Simulation summary

Q: What does r2SCAN-L give for PbH4 (C2/c) (at 2 GPa)?
A: The mean electron effective mass is 0.62 electron masses.

Q: What does DFT-r2SCAN give for C14H4S12 (P-1) (-3% biaxial strain in the (001) plane, other dimensions held)?
A: The mean electron effective mass is 2.17 electron masses.

Task: estimate the DFT-PBEsol result for Ag2 S4 Si1 Zn1 (Pc, no. 7) (at a pressure of 1.5 GPa).
Answer: mean electron effective mass 0.20 electron masses

Task: estimate the DFT-r2SCAN result for Au2 Ba2 Lu1 Te6 Y1 (C2/m, no. 12).
Answer: mean electron effective mass 0.77 electron masses

Q: What does DFT-PBEsol give for Ba2 Lu2 O5 (Ima2, no. 46) (+1.5% (100) biaxial strain)?
A: The mean electron effective mass is 0.46 electron masses.

Task: estimate the rVV10 result for C<sub>7</sub>H<sub>7</sub>NO<sub>2</sub>Te<sub>4</sub> (P2<sub>1</sub>/c, no. 14).
Answer: mean electron effective mass 3.77 electron masses

Task: estimate the SG4 result for In1 La1 Se3 (R3m, no. 160).
Answer: mean electron effective mass 0.21 electron masses

Task: estimate the vdW-DF-C09 result for MgC2 (P42/mnm) (+0.75% biaxial strain in the (110) plane).
Answer: mean electron effective mass 0.43 electron masses